First-principles data

r2SCAN shifted to the HSE06 gap predicts that SrNb2O4 (Pbcm) has a refractive index extrapolated to infinite wavelength of 2.71, an electronic part of the relative permittivity (εel) of 7.33, a n(589 nm) of 3.10, a static electronic birefringence of 0.776, a birefringence at a wavelength of 589 nm of 1.182 and a photon energy at which the direct absorption coefficient reaches 1 μm⁻¹ of 2.45 eV.

r2SCAN shifted to the HSE06 gap predicts that K3NpO2F5 (I41/amd) has a refractive index extrapolated to infinite wavelength of 1.53, an electronic part of the relative permittivity (εel) of 2.34, a n(589 nm) of 1.54, a static electronic birefringence of 0.064, a birefringence at a wavelength of 589 nm of 0.064 and a Vd of 58.

r2SCAN shifted to the HSE06 gap predicts that stannite CuZn2GaSe4 (I-42m) has a refractive index extrapolated to infinite wavelength of 2.62, an electronic part of the relative permittivity (εel) of 6.87, a n(589 nm) of 2.91, a static electronic birefringence of 0.026, a birefringence at a wavelength of 589 nm of 0.072 and a photon energy at which the direct absorption coefficient reaches 1 μm⁻¹ of 1.88 eV.

r2SCAN+rVV10 shifted to the HSE06 gap gives C6H9Cl3O3 (P2_1, no. 4) a refractive index extrapolated to infinite wavelength of 1.61, an electronic part of the relative permittivity (εel) of 2.58, a n(589 nm) of 1.62, a static electronic birefringence of 0.104, a birefringence at a wavelength of 589 nm of 0.109 and a Vd of 57.

r2SCAN shifted to the HSE06 gap gives ZnSc2F8 (C2/m, no. 12) a refractive index extrapolated to infinite wavelength of 1.52, an electronic part of the relative permittivity (εel) of 2.31, a n(589 nm) of 1.53, a static electronic birefringence of 0.056, a birefringence at a wavelength of 589 nm of 0.058 and a Vd of 82.

r2SCAN+rVV10 shifted to the HSE06 gap gives NaPdPaTe3 (Cmcm, no. 63) a refractive index extrapolated to infinite wavelength of 3.36, an electronic part of the relative permittivity (εel) of 11.3, a n(589 nm) of 3.32, a static electronic birefringence of 0.551, a birefringence at a wavelength of 589 nm of 0.736 and a photon energy at which the direct absorption coefficient reaches 1 μm⁻¹ of 1.25 eV.

r2SCAN shifted to the HSE06 gap predicts that Na3MoN3 (Cc, no. 9) has a refractive index extrapolated to infinite wavelength of 2.25, an electronic part of the relative permittivity (εel) of 5.06, a n(589 nm) of 2.42, a static electronic birefringence of 0.024, a birefringence at a wavelength of 589 nm of 0.072 and a photon energy at which the direct absorption coefficient reaches 1 μm⁻¹ of 2.73 eV.

r2SCAN shifted to the HSE06 gap predicts that AgHgF4 (I4/mcm, no. 140) has a refractive index extrapolated to infinite wavelength of 1.81, an electronic part of the relative permittivity (εel) of 3.29, a n(589 nm) of 1.89, a static electronic birefringence of 0.106, a birefringence at a wavelength of 589 nm of 0.150 and a Vd of 10.

r2SCAN+rVV10 shifted to the HSE06 gap predicts that C14H11O4Rb (C2/c, no. 15) has a refractive index extrapolated to infinite wavelength of 1.74, an electronic part of the relative permittivity (εel) of 3.03, a n(589 nm) of 1.78, a static electronic birefringence of 0.245, a birefringence at a wavelength of 589 nm of 0.279 and a Vd of 23.

r2SCAN shifted to the HSE06 gap + spin-orbit coupling predicts that KTl (Cmce, no. 64) has a refractive index extrapolated to infinite wavelength of 4.63, an electronic part of the relative permittivity (εel) of 21.4, a n(589 nm) of 2.30, a static electronic birefringence of 0.701, a birefringence at a wavelength of 589 nm of 0.538 and a photon energy at which the direct absorption coefficient reaches 1 μm⁻¹ of 0.46 eV.

r2SCAN shifted to the HSE06 gap gives Sb2O2(Se2O5)(SeO3)2 (Pc, no. 7) a refractive index extrapolated to infinite wavelength of 1.94, an electronic part of the relative permittivity (εel) of 3.78, a n(589 nm) of 1.99, a static electronic birefringence of 0.062, a birefringence at a wavelength of 589 nm of 0.071 and a Vd of 27.

r2SCAN+rVV10 shifted to the HSE06 gap gives C8H7N3O2 (P-1) a refractive index extrapolated to infinite wavelength of 1.81, an electronic part of the relative permittivity (εel) of 3.26, a n(589 nm) of 1.88, a static electronic birefringence of 0.580, a birefringence at a wavelength of 589 nm of 0.696 and a Vd of 14.

r2SCAN+rVV10 shifted to the HSE06 gap gives C4H10N12O2 (Cc, no. 9) a refractive index extrapolated to infinite wavelength of 1.74, an electronic part of the relative permittivity (εel) of 3.04, a n(589 nm) of 1.79, a static electronic birefringence of 0.220, a birefringence at a wavelength of 589 nm of 0.241 and a Vd of 22.

r2SCAN shifted to the HSE06 gap gives Hf7SiO16 (P-1, no. 2) a refractive index extrapolated to infinite wavelength of 2.03, an electronic part of the relative permittivity (εel) of 4.13, a n(589 nm) of 2.06, a static electronic birefringence of 0.061, a birefringence at a wavelength of 589 nm of 0.066 and a Vd of 51.

r2SCAN+rVV10 shifted to the HSE06 gap predicts that TlZrPS5 (P-1, no. 2) has a refractive index extrapolated to infinite wavelength of 2.45, an electronic part of the relative permittivity (εel) of 6.00, a n(589 nm) of 2.63, a static electronic birefringence of 0.140, a birefringence at a wavelength of 589 nm of 0.206 and a photon energy at which the direct absorption coefficient reaches 1 μm⁻¹ of 2.79 eV.

r2SCAN+U shifted to the HSE06 gap gives Y2V2O7 (Fd-3m) a refractive index extrapolated to infinite wavelength of 2.28, an electronic part of the relative permittivity (εel) of 5.22, a n(589 nm) of 2.42, a photon energy at which the direct absorption coefficient reaches 1 μm⁻¹ of 2.69 eV, a theoretical absorption onset energy minus bandgap of 0.66 eV and a photon energy at which the direct absorption coefficient reaches 10 μm⁻¹ of 2.76 eV.

r2SCAN shifted to the HSE06 gap predicts that BaAg2ZnF8 (P-1, no. 2) has a refractive index extrapolated to infinite wavelength of 1.70, an electronic part of the relative permittivity (εel) of 2.88, a n(589 nm) of 1.78, a static electronic birefringence of 0.244, a birefringence at a wavelength of 589 nm of 0.351 and a Vd of 7.4.

r2SCAN shifted to the HSE06 gap predicts that Pr2Be2GeO7 (P-421m) has a refractive index extrapolated to infinite wavelength of 1.86, an electronic part of the relative permittivity (εel) of 3.44, a n(589 nm) of 1.88, a static electronic birefringence of 0.033, a birefringence at a wavelength of 589 nm of 0.035 and a Vd of 53.

r2SCAN+U shifted to the HSE06 gap gives Ba2MnF6 (P-3m1, no. 164) a refractive index extrapolated to infinite wavelength of 1.58, an electronic part of the relative permittivity (εel) of 2.51, a n(589 nm) of 1.60, a static electronic birefringence of 0.003, a birefringence at a wavelength of 589 nm of 0.003 and a Vd of 80.

r2SCAN shifted to the HSE06 gap gives CsZnGaF6 (Imma, no. 74) a refractive index extrapolated to infinite wavelength of 1.47, an electronic part of the relative permittivity (εel) of 2.16, a n(589 nm) of 1.48, a static electronic birefringence of 0.004, a birefringence at a wavelength of 589 nm of 0.004 and a Vd of 95.

r2SCAN+U shifted to the HSE06 gap predicts that KTi(SO4)2·H2O (P2_1/m, no. 11) has a refractive index extrapolated to infinite wavelength of 1.64, an electronic part of the relative permittivity (εel) of 2.68, a n(589 nm) of 1.65, a static electronic birefringence of 0.039, a birefringence at a wavelength of 589 nm of 0.041 and a Vd of 48.

r2SCAN shifted to the HSE06 gap gives RbNaTeF6 (P312, no. 149) a refractive index extrapolated to infinite wavelength of 1.51, an electronic part of the relative permittivity (εel) of 2.28, a n(589 nm) of 1.54, a static electronic birefringence of 0.010, a birefringence at a wavelength of 589 nm of 0.009 and a Vd of 29.

r2SCAN+rVV10 shifted to the HSE06 gap predicts that NaMg4Bi3 (R-3m, no. 166) has a refractive index extrapolated to infinite wavelength of 3.44, an electronic part of the relative permittivity (εel) of 11.9, a n(589 nm) of 4.14, a static electronic birefringence of 0.135, a birefringence at a wavelength of 589 nm of 0.192 and a photon energy at which the direct absorption coefficient reaches 1 μm⁻¹ of 1.20 eV.

r2SCAN shifted to the HSE06 gap gives K7Cu3O8 (P-1, no. 2) a refractive index extrapolated to infinite wavelength of 1.90, an electronic part of the relative permittivity (εel) of 3.61, a n(589 nm) of 2.05, a static electronic birefringence of 0.503, a birefringence at a wavelength of 589 nm of 0.760 and a photon energy at which the direct absorption coefficient reaches 1 μm⁻¹ of 2.65 eV.

r2SCAN shifted to the HSE06 gap + spin-orbit coupling gives Tl2US4 (Pbam, no. 55) a refractive index extrapolated to infinite wavelength of 2.93, an electronic part of the relative permittivity (εel) of 8.57, a n(589 nm) of 3.28, a static electronic birefringence of 0.132, a birefringence at a wavelength of 589 nm of 0.375 and a photon energy at which the direct absorption coefficient reaches 1 μm⁻¹ of 1.31 eV.

r2SCAN shifted to the HSE06 gap + spin-orbit coupling gives CsBi2CuS4 (Cmc2_1, no. 36) a refractive index extrapolated to infinite wavelength of 3.50, an electronic part of the relative permittivity (εel) of 12.3, a n(589 nm) of 3.98, a static electronic birefringence of 0.279, a birefringence at a wavelength of 589 nm of 0.364 and a photon energy at which the direct absorption coefficient reaches 1 μm⁻¹ of 0.86 eV.

r2SCAN shifted to the HSE06 gap gives Rb2IF7 (C2/c) a refractive index extrapolated to infinite wavelength of 1.63, an electronic part of the relative permittivity (εel) of 2.67, a n(589 nm) of 1.66, a static electronic birefringence of 0.045, a birefringence at a wavelength of 589 nm of 0.041 and a Vd of 30.

r2SCAN shifted to the HSE06 gap predicts that Bi3TiNbO9 (P2_1, no. 4) has a refractive index extrapolated to infinite wavelength of 2.36, an electronic part of the relative permittivity (εel) of 5.58, a n(589 nm) of 2.45, a static electronic birefringence of 0.050, a birefringence at a wavelength of 589 nm of 0.059 and a Vd of 23.

r2SCAN shifted to the HSE06 gap predicts that Cs2Pt(CN)4Br2 (C2/c, no. 15) has a refractive index extrapolated to infinite wavelength of 1.77, an electronic part of the relative permittivity (εel) of 3.15, a n(589 nm) of 1.82, a static electronic birefringence of 0.118, a birefringence at a wavelength of 589 nm of 0.160 and a Vd of 21.

r2SCAN shifted to the HSE06 gap gives K2RuONCl5 (Pnma, no. 62) a refractive index extrapolated to infinite wavelength of 1.87, an electronic part of the relative permittivity (εel) of 3.51, a n(589 nm) of 1.94, a static electronic birefringence of 0.140, a birefringence at a wavelength of 589 nm of 0.168 and a Vd of 18. As measured, K2RuONCl5 (Pnma) has a refractive index of 1.745 (least principal value).

r2SCAN+rVV10 shifted to the HSE06 gap predicts that RbLiReCl6 (P-31c) has a refractive index extrapolated to infinite wavelength of 1.77, an electronic part of the relative permittivity (εel) of 3.12, a n(589 nm) of 1.81, a static electronic birefringence of 0.013, a birefringence at a wavelength of 589 nm of 0.022 and a Vd of 22.

r2SCAN+U shifted to the HSE06 gap gives MnO(PO4) (C2/c) a refractive index extrapolated to infinite wavelength of 2.14, an electronic part of the relative permittivity (εel) of 4.58, a n(589 nm) of 2.31, a static electronic birefringence of 0.096, a birefringence at a wavelength of 589 nm of 0.119 and a photon energy at which the direct absorption coefficient reaches 1 μm⁻¹ of 2.28 eV.